PBEsol (partly with r2SCAN force constants) + T-matrix and Boltzmann transport gives a vacant O lattice site in monoclinic ZrO₂ (P2₁/c) (O site with CN = 3, uncharged, mean over directions) (remark: the same calculation in r2SCAN missed its lab check; the change in the bonds probably reaches beyond the atoms calculated; the host's anharmonic force constants fit less well than usual; a lower structure may have been missed; this charge state may not be the stable one) a defect concentration giving ΔκL/κL,0 = −10% at 300 K of 9.5e+19 cm^-3.
r2SCAN ΔSCF on r2SCAN+rVV10 geometries gives an N atom (bonded to 2 C and Ta, and to Hf of the surface; one of 2 alike) of intact adsorbed Ta(NMe2)5 on clean m-HfO₂(1̄11) (θ = 0.76 nm⁻²) (remark: not checked against measurements; partly dissociated, with a bond stretched by over 18%) a ΔBE(N 1s) referenced to N with 2 C neighbors and one Ta neighbor in gaseous Ta(NMe2)5, 5-atom average of -0.06 eV, an initial-state component of the N 1s core-level shift (CLS) with respect to N bonded to 2 C and Ta in the free Ta(NMe2)5 molecule, averaged over the 5 such atoms of 0.93 eV and a ΔEFS, final-state part of the N 1s CLS referenced to N bound to 2 C and Ta in gaseous Ta(N(CH3)2)5, mean of 5 such atoms of -0.99 eV.
PBEsol on HSE06 geometries predicts that the Ga–vacancy complex (GaAl–VAl) in α-Al₂O₃ (R3̄c) (charge -2, spin 1/2, about C1 symmetry, nucleus: Al with 6 O at 1.83 to 2.00 Å, 2.0 Å from the atom with the most spin) has a ²⁷Al nuclear quadrupole coupling constant (NQCC) of 3.83 MHz and an atomic spin population (Voronoi partitioning) of -0.004 electrons.
ωB97M-V/SMD//B3LYP-D4 gives the aqueous oxidation of the Si-Si bond of Si(SiH3)F2-SiH3 (a cluster model of silicon) by H2O2 (1 further explicit water, etchant at 1 mol/L, multistep oxidation) (remark: this method missed its lab check; a structure keeps a stray imaginary mode) an electronic energy of the third transition state relative to the separated reactants (Si-O forms, Si-Si breaks, O-O breaks and H transfer) of 22.8 kJ/mol.
HSE06-D3//r2SCAN+rVV10 predicts that Cl₂-adsorbed hydroxylated bixbyite In₂O₃ (111) surface, 3.4 bridging OH groups/nm² (adsorbed without dissociation, 0.56/nm²) (remark: not checked against measurements; partly dissociated, with a bond stretched by over 18%; a bond of the surface opens) has an E_ads (negative for stable adsorption) of -0.75 eV.
ωB97M-V//ωB97X-D3(BJ) predicts that O + Pt(CH₃)₂(CO)₂ → OH + Pt(CH₂)(CH₃)(CO)₂ (abstraction, gas phase) (remark: this method missed its lab check on activation energies) has an enthalpic barrier at 298 K from infinitely separated reactants along the triplet reaction path of 5.0 kJ/mol.
ωB97X-D3(BJ) gives the transition state of the gas-phase abstraction Co(tmeda)Cl2 + O → Co(CH3N(CH2)CH2CH2N(CH3)CH3)Cl2 + OH (doublet path; tmeda: tetramethylethylenediamine) (remark: spin-contaminated) a breaking C–H bond length of 1.32 angstrom, a Mayer bond order (MBO) of the C–H bond being broken of 0.52, an O-H distance (forming bond) of 1.17 angstrom and a BO_Mayer(O–H) of the forming bond of 0.51.
PBEsol predicts that the band of the symmetric C-H stretch of CH3 bonded to Si (3 modes per cell) at the reacting site before the step Cl* + SiMe3* → SiMe3Cl (earlier: SiMe3Cl dissociates at its bond to Cl) on bare iridium (111) substrate (1.0 nm² supercell) (remark: such values missed their lab check in r2SCAN+rVV10) has a harmonic freq. (intensity-weighted avg.) of 2905 1/cm.
HSE06 ΔSCF on r2SCAN+rVV10 geometries predicts that a C atom (in C8H25N4Zr; bonded to 3 H and N; one of 8 alike) of reacted Zr(NMe2)4 (turned into C8H25N4Zr (with H from the slab, on O)) on (2×1)-reconstructed Si(100) surface with one Si–OH and one Si–H per dimer, all Si–OH on the same side of the row (θ = 0.85 nm⁻²) (remark: not checked against measurements; the surface is metastable, as it has a lower form; other products may be lower) has a C 1s BE shift relative to the average over 8 C atoms with 3 H and one N neighbor in free Zr(NMe2)4 molecules of -0.75 eV.
r2SCAN+rVV10 gives an α-In2Se3-type monolayer of GaInSSe2 (Se-Ga-S-In-Se from the bottom) (the polar form is the one with its fourfold metal below, uniform polarization reversal at fixed lattice, starting with the fourfold metal below and sixfold above, s is the path length over all atoms) (remark: not checked against measurements) an electrostatic potential step ΔV at path length s = 4.24 Å (upper minus lower vacuum) of 1.23 V.
PBEsol gives wurtzite AlN co-doped with B (8.33% of cation sites) and Y (8.33% of cation sites) (stress-free, one Al₄₀B₄Y₄N₄₈ SQS, most favourable unconstrained ferroelectric reversal path identified in a cell of 48 f.u.) (remark: not checked against measurements) a polarisation switching barrier of 68.3 meV per formula unit.
HSE06 on r2SCAN geometries predicts that an O atom (bonded to 2 In and 1 Ga; to 3 In and 1 Ga without the defect; 3.43 Å from the defect) at interstitial H (charge -1; as a hydroxyl; nearest metals In at 2.6 Å, Ga at 2.6 Å, In at 2.7 Å, Ga at 2.8 Å and In at 2.8 Å) in amorphous In-Ga-Zn oxide (In:Ga:Zn = 2:3:1) (remark: such values missed their lab check; a learned potential made the glass; metals trap two of the electrons, and in HSE06 such forms are almost never as stable as charge +1; includes a lasting rearrangement of the glass) has a C_Q (e²qQ/h) of ¹⁷O of 5.33 MHz.
r2SCAN ΔSCF gives a Zn atom (neighbours O at 1.88, 1.91, 2.01 and 2.31 Å; nearest metal Ga at 2.89 Å; 2.7 Å from the defect) at interstitial H (charge +1; as a hydroxyl; nearest metals Ga at 2.4 Å, Ga at 2.4 Å, Ga at 2.6 Å, Zn at 2.7 Å and Zn at 3.1 Å) in amorphous Ga-Zn oxide (Ga:Zn = 5:1) (remark: not checked against measurements; a learned potential made the glass; without the cell's charged background, about 0.2 eV higher per unit of positive charge) a Zn 2p binding energy relative to the average for zinc in the defect-free film of 0.66 eV.
DD-r2SCAN predicts that the B–N complex (BSi–NO) in α-quartz SiO₂ (P3₂21) (most stable configuration of each charge state) (remark: the spin is unsure; the supercell may bias an open shell's anisotropy; not checked against measurements) has a lowest eigenvalue of the elastic dipole tensor in charge state 0 (positive for lattice expansion) of -2.8 eV, an intermediate eigenvalue of the elastic dipole tensor in charge state 0 (positive for lattice expansion) of -2.6 eV and a highest principal component of the elastic dipole tensor, P_max (charge state 0, positive for expansion of the host) of 0.7 eV.
harmonic transition-state theory on rev-vdW-DF2 gives the reaction Ti(CH3CH(CH2)CH3)CpCl2* → Ti(CH3C(CH2)CH3)CpCl2* + H* on Al-terminated Al3Ti(110) (remark: this method missed its lab check on barriers; an adsorbate's ring lies on the surface, and has nearly left its metal; the barrier may be too low, as DFT didn't follow the whole path) a log10 k_fwd (s⁻¹) at 200 °C of 5.6, a log10 k_fwd (s⁻¹) at 300 °C of 6.9 and a log10 k_fwd (s⁻¹) at 400 °C of 7.8.
RPBE ΔSCF on r2SCAN+rVV10 geometries predicts that a surface Ta atom (bonded to 5 N, and to F of the adsorbate; 0.5 Å below the adsorbate-free surface's top heavy atom) beside reacted CF3 (split into CF2 (on Ta) and F (on Ta)) on bare cubic TaN(100), distorted (coverage 0.65 per nm²) (remark: its lab check passed, but had no case like this; the thin slab distorts; the surface is metastable, as it has a lower form; the slab is probably too thin, so it may be 0.4 eV off; other products may be lower) has a XPS chemical shift of Ta 4f7/2 from the substrate component of 0.24 eV.
r2SCAN on r2SCAN+rVV10 geometries predicts that a surface N atom (bonded to H and Al, and to Si of the adsorbate; accepting an H bond from N; level with the adsorbate-free surface's top heavy atom) beside the adsorbed product of the step N-H* + SiCl4 → N-SiCl3* + HCl on AlN(101̄0) with one NH₂ adsorbed at each top-layer Al site and one H at each top-layer N site (θ = 1.08 nm⁻²) (remark: the product may have lower forms) has a Q_Bader of N (ground state) of -1.96 e and a Bader charge of N with the core hole (hole charge included) of -1.57 e.
LAK on r2SCAN geometries gives heavily sodium-doped ZnSe (F-43m, 1.4×10²¹ dopant atoms/cm³ on 6.25% of the zinc sites) (periodically doped with neutral impurities, r2SCAN cell parameters from before doping, excluding SOC) (remark: not checked against measurements) a VBM energy of the doped crystal relative to the pristine VBM, after alignment at the host cores of 0.117 eV, a Bloch spectral weight of the VB edge of 93 %, a Na contribution to the valence band maximum of 0.2 %, a shift of the conduction band minimum on doping, referenced to the host atomic cores of 0.211 eV, an unfolded weight at the conduction band edge Ec of 94 % and a sodium character of the conduction band edge of 0.4 %.
PBE0-D3(BJ) on r2SCAN+rVV10 geometries predicts that the reaction Nb-O + H2 → Nb-H + H-O of one molecule with one Nb-O bond in Nb₂O₅ (amorphous) (for the bond with the lowest-energy transition state found) (remark: barely checked against measurements; a learned potential made the glass; probably about 0.2 eV too low, to judge by coupled cluster on molecules; the search is unsure in glasses with a metal; reducing the cations instead may be far more favourable; the attacked bond doesn't fully break) has an activation energy relative to the molecule's lowest-energy state next to the bond of 0.74 eV.
r2SCAN predicts that a Zn atom (bonded to 5 O at 1.97 to 2.23 Å) in amorphous indium zinc oxide with an atomic In:Zn ratio of 1:5 (melt-quench model no. 4, without defects) (remark: such values missed their lab check; a learned potential made the glass) has a ⁶⁷Zn C_Q of -15.8 MHz and a quadrupole asymmetry parameter η of 0.68.
RPBE on rescaled r2SCAN geometries gives the bound F–vacancy pair, with the vacancy on the Mo site, in MoN (Pnma) (V_Mo-trapped F, 2 Mo/3 N coordination, host N relaxed away from lattice sites, V_Mo formation counted, F delivered by HF with H₂ evolved, pure Mo reference) (remark: not checked against measurements; the defect's cell may have distorted, which slightly raises its energy) a dissolution energy neglecting zero-point vibrations of 3.36 eV and a zero-point-corrected dissolution energy (zero-point term from r²SCAN) of 3.32 eV.
HSE06+D3(BJ) gives a near-interface V_Mo in a-HfO₂/1L MoS₂ (z = 3.1 Å into the ML MoS₂ from interface 2, site with 6 S nearest neighbours) (remark: one site in one model; one charge is only metastable; the carrier is trapped on other atoms nearby; not converged with the cell's size; this method missed its lab check) a Fermi level at the -2/-3 charge-state crossover, relative to the monolayer MoS₂ VBM of 2.14 eV, a (-2/-3) CTL below the CBM of monolayer MoS₂ of -0.02 eV, a Fermi level above the amorphous HfO₂ VBM at which charge states -2 and -3 have equal formation energy of 3.06 eV and an energy from the -2/-3 transition level up to the amorphous HfO₂ CBM of 2.49 eV.
rev-vdW-DF2//r2SCAN+rVV10 gives the reaction 1/2 S2(g) → S(surface) on S-covered Nb(110) at a coverage of 3.3 S atoms/nm², starting from the clean surface (surface unit cell of 0.92 nm²) (remark: r2SCAN+rVV10 missed its lab check) a cumulative average reaction energy up to this coverage, starting from zero of -4.15 eV and a mean energy change of the reaction on going from 1.1 nm⁻² to this coverage of -4.16 eV.
rev-vdW-DF2 gives *(CH₃)₃CNH₂ → *(CH₃)₃CNH + *H on CH₂CHCH₂*-precovered Mo(110), 2.7 CH₂CHCH₂* nm⁻² (1.12 nm² surface supercell) (remark: the barrier may be too high, as the path starts above the reactants' lowest state) a transition-state N–H bond length for the bond being broken of 1.36 angstrom, an imaginary frequency of the transition state (magnitude, rigid slab) of 1293 1/cm, a q_Bader(ads) at the TS of -0.39 e and a zero-point vibrational energy correction to the forward reaction barrier of -0.20 eV.
r2SCAN+rVV10 gives the reaction ScBr2* + F* + SiBr4(g) → ScBr3* + SiFBr3(g) at a top Sc atom (originally bonded to 6 F) on ScF3(100) at its sixfold site (1.62 nm² cell) (remark: not checked against measurements; a state may be metastable) a reaction energy of the ligand's uptake of 0.10 eV.
HSE06 gives an O vacancy near the interface of orthorhombic HfO2(100) on amorphous SiO2 (1.9 Å into the amorphous SiO2 from interface 1, at a site bonded to 2 Si) (remark: one site in one model) a total spin magnetic moment (q = 0) of 0.00 μB and a nearest Si–Si spacing across the vacancy for q = 0 of 2.39 angstrom.
r2SCAN predicts that Sn on Ga's site next to interstitial H in wurtzite GaN (P63mc) (in its lowest form at each charge) (remark: the pair may not be bound; not checked against measurements) has a (2+/0) defect level above the top of the valence band of 1.50 eV, a pressure coefficient of ε(+2/0) − EV of -7 meV/GPa and a pressure coefficient of EC − ε(+2/0) of 43 meV/GPa.
r2SCAN gives an In atom (bonded to 6 O at 2.13 to 2.37 Å) in amorphous indium zinc oxide with an atomic In:Zn ratio of 2:1 (melt-quench model no. 8, without defects) (remark: such values missed their lab check, which had only other elements; a learned potential made the glass) a ¹¹⁵In nuclear quadrupole coupling constant (C_Q) of 156 MHz and a quadrupole asymmetry parameter η of 0.79.
r2SCAN+rVV10 gives a Si atom (in C4H12N2Si; bonded to 2 N, and to N of the surface) of the adsorbed product of the step N-SiH(NMe2)2* + H → N-Si(NMe2)2* + H2 (earlier: SiH(NMe2)3 binds at N-H and loses NMe2 as HNMe2) on β-Si₃N₄(0001) surface with 6.0 NH₂ and 6.0 NH groups per nm² (θ = 0.67 nm⁻²) (remark: the product may have lower forms) a minimum bond distance r_min(Si–N) of 1.73 angstrom, a maximum Si–N bond length of 1.74 angstrom, a Si–N(surf) bond length of 1.72 angstrom and a height relative to the topmost heavy atom of the surface before adsorption of 1.5 angstrom.
rev-vdW-DF2 gives the cyclo[CH(CH₃)CH₂N(CH₃)₂SiHO] surface species on nickel (111) a d_C–O of the adsorbed species of 1.42 angstrom and a d_Si–O of the adsorbed species of 1.68 angstrom.
r2SCAN predicts that wurtzite AlN with Ca on 16.7% of the cation sites and Sn on 16.7% of the cation sites (stress-free, one quasi-random Al32Ca8Sn8N48 cell, lowest unconstrained path found for polarization reversal in 48 formula units) (remark: not checked against measurements) has a polarisation switching barrier of 61.1 meV per formula unit.
PW6B95-D3(BJ)//ωB97X-D3(BJ) gives the pre-reaction complex of the gas-phase ligand exchange Sn(CH₃)Cl + Al(CH₃)₃ → Sn(CH₃)₂ + Al(CH₃)₂Cl (singlet state) (remark: not checked against measurements) an enthalpy relative to the separated reactants at 298 K of -39.8 kJ/mol.